First-principles data

- rhombohedral ZrNbC₂(112̄0) surface in R3̄m, 9.6 Å thin film: r2SCAN surface formation energy 3.29 J/m²
- perovskite magnesium metagermanate(100) surface in Pnma, 5.1 Å thin film: rigid-ion Morse (force field) surface formation energy 1.75 J/m²
- tetragonal zirconium silicon selenide(100) surface in P4/nmm, 9.0 Å thin film: MACE-MPA-0 (machine-learned potential) surface formation energy 1.35 J/m²
- GaAl3Sb4 in R3m, (11-20) surface, 10.9 Å film: BLYP+D3 (remark: doubtful: it includes the strain energy of another functional's geometry) surface formation energy 0.72 J/m²
- hexagonal NbMoB₄(112̄0) surface in P6/mmm, 7.7 Å thin film: PBE (remark: doubtful: it includes the strain energy of another functional's geometry) surface formation energy 2.33 J/m²
- trigonal SnGe₂SeTe₂(112̄0) surface in P3m1, 4.2 Å thin film: LDA surface formation energy 0.35 J/m²
- tetragonal lanthanum aluminum germanide(110) surface in I4₁md, 4.6 Å thin film: MACE-MPA-0 (machine-learned potential) surface formation energy 0.92 J/m²
- Cu2NiSn in P21/m, (010) surface, 8.6 Å film: r2SCAN (remark: doubtful: it includes the strain energy of another functional's geometry) surface formation energy 1.11 J/m²